First-principles data

| Crystal | Case | Theory | Remark | Final-state energy relative to the isolated neutral passivated site and gas-phase H2O [eV] |
|---|---|---|---|---|
| dangling bond on an As atom back-bonded to one As, one Ga and one In, near the interface between Al2O3 and In0.5Ga0.5As(001) terminated by As | 1.4 Å into the In0.5Ga0.5As from interface 2, the lower As-terminated (001) face of In0.5Ga0.5As against Al2O3, total charge 0, reaction: As-H + H2O → As-OH + H2 | HISS | one path at one site in one model; an end point may not be fully relaxed; may include a change elsewhere in the stack; not checked against measurements | 0.84 |